DFT results

Q: What does hybrid DFT (HSE06) give for N on O's site next to a vacancy of In in InGaZnO4 (P2/m) (Ga and Zn ordered in rows, charge -1, spin 1/2, on the In site with 6 O at a mean 2.19 Å and the O site with 1 Ga and 3 In at a mean 2.15 Å, about C1 symmetry, nucleus: Ga with 4 O at 1.83 to 2.09 Å and 1 N at 2.00 Å, 2.0 Å from the atom with the most spin) (remark: this charge is never the stable one; the isotropic part lacks core polarization)?
A: The principal ⁶⁹Ga hyperfine value (smallest in size) is -71.4 MHz, the principal ⁶⁹Ga hyperfine value (middle in size) is -77.3 MHz and the principal ⁶⁹Ga hyperfine value (largest in size) is -79.9 MHz.

Q: What does hybrid DFT (HSE06) give for vanadium (V, which isn't a vacancy) on Ga's site in β-Ga2O3 (C2/m) (charge +1, spin 1/2, on the Ga site with 6 O at a mean 2.00 Å, about Cs symmetry, nucleus: Ga with 6 O at 1.93 to 2.08 Å, 3.07 Å from the atom with the most spin, mean of 2 alike) (remark: the isotropic part lacks core polarization)?
A: The principal ⁶⁹Ga hyperfine value (smallest in size) is 75.1 MHz, the principal ⁶⁹Ga hyperfine value (middle in size) is 75.3 MHz and the principal ⁶⁹Ga hyperfine value (largest in size) is 81.8 MHz.

Q: What does hybrid DFT (HSE06) give for a palladium atom occupying a gallium lattice site in zinc-blende GaAs (charge 0, spin 3/2, about Td symmetry, nucleus: Ga with 4 As at 2.45 Å, 6.94 Å from the atom with the most spin, mean of 12 alike) (remark: the ground state is unsure; the isotropic part lacks core polarization)?
A: The principal ⁶⁹Ga hyperfine value (smallest in size) is -2.54 MHz, the principal ⁶⁹Ga hyperfine value (middle in size) is -2.67 MHz and the principal ⁶⁹Ga hyperfine value (largest in size) is -2.81 MHz.

Task: estimate the hybrid DFT (HSE06) result for the manganese-aluminum pair (Mn_Ga–Al_Ga) in wurtzite GaN (P63mc) (charge 0, spin 2, about Cs symmetry, nucleus: Ga with 4 N at 1.92 to 1.95 Å, 3.22 Å from the atom with the most spin, mean of 2 alike) (remark: the isotropic part lacks core polarization).
Answer: principal ⁶⁹Ga hyperfine value (smallest in size) 12.7 MHz, principal ⁶⁹Ga hyperfine value (middle in size) 13.6 MHz and principal ⁶⁹Ga hyperfine value (largest in size) 16.0 MHz